| Formula | Space group | Functional | Result |
|---|---|---|---|
| RbNa₂BiF₆ | R3, no. 146 | r2SCAN shifted to the HSE06 gap + SOC | photon energy hν at the 1 per micron onset of direct absorption 5.78 eV; calculated offset of the absorption onset above the band gap 0.04 eV; photon energy hν at the 10 per micron onset of direct absorption 5.78 eV; optical absorption coefficient for vertical transitions at a wavelength of 589 nm 0.00 per μm; ideal solar conversion efficiency of a 0.5 micron thick PV cell without phonon-assisted absorption 0.0 % |
| La₂Pt₄GaGe₃ | P4̄m2, no. 115 | r2SCAN | absolute value of the nuclear quadrupole coupling constant of gallium 19.1 MHz; highest NQR transition frequency for Ga 9.54 MHz |